Calculated properties

Within r2SCAN+rVV10, AsTeSe3(012) surface (P21/m) (remark: perhaps lowered by a distortion) is found to have a γ_surf of 0.16 J/m².

HfBeSi (P63/mmc) was studied in G0W0 from r2SCAN, where its quasiparticle band narrowing at the Fermi energy (G₀W₀ on top of r²SCAN) equals 0.00 %, its width of the occupied bands in r²SCAN-based single-shot GW equals 7.34 eV and its G0W0 quasiparticle weight at the Fermi level (r2SCAN starting point) equals 0.742.

Within DFT-r2SCAN, Pd5SnP (P4/mmm) is found to have a calculated E_gap of 0.00 eV.

orthorhombic CaVO3 (Pnma) was studied in r2SCAN+U, where its incompressibility equals 185 GPa.

Within DFT-HSE06, MgZn2Se3 (Cmc21) is found to have a calculated direct band gap of 2.93 eV.

antimony(V) chloride (P63/mmc) was studied in BSE on r2SCAN, where its Cl K-edge XLD equals 0.34 Mb and its E_CBM − E_peak for the first Cl K-edge XANES peak (BSE) equals 2.4 eV.

KCuZrSe3 (Cmcm) was studied in ensemble Monte Carlo (on r2SCAN's valleys corrected by HSE06) (remark: with imaginary phonons left out, with couplings borrowed from higher states), where its electron drift mobility in the field direction from Monte Carlo simulation equals 42 cm²/(V s), its average energy per electron in an electric field of 20 kV/cm equals 0.040 eV, its transient electron drift velocity averaged over the initial 50 nm at 20 kV/cm equals 0.08 10⁷ cm/s and its electron drift velocity vd at E = 20 kV/cm equals 0.0805 10⁷ cm/s.

Ni37O40 (I4/mmm) was studied in r2SCAN+U, where its heat of formation equals -1.19 eV atom⁻¹.

Within derived from AMSET without the carriers' screening of phonons (r2SCAN's bands fitted to HSE06's, with spin-orbit coupling), and from the phonons' Boltzmann equation (r2SCAN+rVV10), Al2SiTe (I-42d) is found to have an n-type zT_max at 600 K with κ_lat extrapolated from 300 K of 0.197.

Within r2SCAN+rVV10, Gd4Te7 (P-4m2) (remark: the magnetic order is undecided) is found to have a largest atom-resolved magnetic moment of 7.06 μ_B, a μ0M of 0.00 T, a Fermi-level spin polarization magnitude of 0.00 % and an energy of the lowest non-ferromagnetic order relative to the ferromagnetic state of -1 meV per magnetic atom.

Within r2SCAN, for the best-conducting or the mean polarisation, gamma''-NbNi3 (I4/mmm) is found to have a ħω at interband Im ε = 1 (best-conducting or mean polarization) of 0.44 eV.

K2ZrGe2O7 (C2/c) was studied in DFT-r2SCAN, where its G equals 42 GPa and its elastic modulus (E) equals 104 GPa.

Within r2SCAN+rVV10, Mg2In2S5 (P-3m1) is found to have a calculated direct band gap of 1.64 eV.

wadeite-type Rb2ZrSi3O9 was studied in DFT-r2SCAN, where its ρ_calc equals 3.67 g/cm^3, its ΔE vs. competing phases equals -24 meV atom⁻¹ and its atomization energy per atom equals 6.19 eV atom⁻¹.

BaCdSe2 (Pnma) was studied in phonons at Γ and the response to a field (r2SCAN+rVV10), where its effective polar phonon frequency in energy units equals 14 meV.

Within r2SCAN, harmonic, Ti2Sn3O10 (Cmm2) is found to have a r2SCAN frequency of the lowest optical mode at Γ (negative values denote imaginary frequencies) of 35 1/cm, a frequency of the top phonon branch at Γ at the r2SCAN level, ignoring LO-TO splitting of 780 1/cm, an ω_min at cell-doubling q-points (r2SCAN, negative if imaginary) of 2 1/cm, a max. imag. phonon freq. (r2SCAN, listed as negative, 0 if none) of 0 1/cm, a maximum phonon frequency (r2SCAN) of 788 1/cm and an avg. phonon freq. (DFT, r2SCAN) of 383 1/cm.